Simulation summary

Compound; System; Functional; Remark; Harmonic frequency [cm-1]
silicon (001) (clean, 2x1 reconstruction); band of the rock of BH2 bonded to two Ge (one mode per cell) at the reacting site after the step BH3(g) → BH2* + H* (at the two atoms of one dimer (bare Ge and bare Ge)), 2.4 nm² cell; rev-vdW-DF2; the product may have lower forms; 578
SiO2(101) (α-cristobalite, 4.9 single silanols/nm²); "band of the bend of OH bonded to Hf (mixed with the torsion of OH bonded to Si; Hf-O stretch of OH bonded to Hf; one mode per cell) at the reacting site after the step Hf-O-H* + ZrCl4 → Hf-O-ZrCl3* + HCl (earlier: HfCl4 binds at O-H and loses Cl as HCl, then H2O replaces the grafted group's Cl with OH, releasing HCl (three times)), 1.6 nm² cell"; DFT-PBEsol; "such values missed their lab check in r2SCAN+rVV10; the product may have lower forms"; 490